Crystal; Space group; Case; Theory; Density of states within about 0.4 eV of the Fermi level [states/eV per atom]
Si2CGe; P3m1; neutral Li interstitial, 32-atom cell; r2SCAN; 0.175